Within DFT (PBEsol), the (110) surface of BaUTe₄ in C2/m (11.1 Å slab) is found to have a work function of 4.39 eV.
Ga substituting for Al in In4AlAs4Sb in I-4m2 (1 in 5) was studied in r2SCAN meta-GGA, where its substitution energy equals 0.41 eV.
Within DFT (PBEsol), a slab model of the (100) surface of CaZnGa₃ (t ≈ 8 Å, outermost Ca atoms replaced with Mg) (remark: doubtful) is found to have a near-Fermi-level density of states (DOS, window half-width ≈ 0.2 eV) of 0.386 states/eV per atom.
MnCo₂Fe₃ in P3̄m1 was studied in DFT (PBEsol), where its magnetization M equals 2.07 μ_B/atom.
Within DFT (PBEsol), Y₂Pt₂In in P4/mbm is found to have a ΔEf of -1.08 eV/atom.
Within PET-OMat-S (machine-learned potential), the (010) surface of MoCoGe4 in Pmc21 (16.1 Å film) (remark: doubtful: the cells may differ in a second way, such as a distortion that only some of them made, so their differences needn't come from the stated change) is found to have a surface energy of 1.61 J/m².
Sn_Ga (next to 1 Ga and 3 Te) in a sheet of Ga₂TeS (1/18 substitution) was studied in DFT-LDA (remark: doubtful: it includes the strain energy of another functional's geometry), where its substitution energy equals 1.31 eV.
Within PET-OMat-S (machine-learned potential), the (100) surface of Zr2Co2Cu in P4/mbm (13.2 Å film) is found to have a surface energy of 1.75 J/m².